First-principles data

NiCu3Al [R3m]
functional: EAM (force field)
lowest zone-center optical phonon frequency (negative if imaginary): 51.57 cm^-1

AgP2BiSe6, freestanding sheet, -1.5% equibiaxial in-plane strain
functional: HSE06@PBE
calculated bandgap: 2.4 eV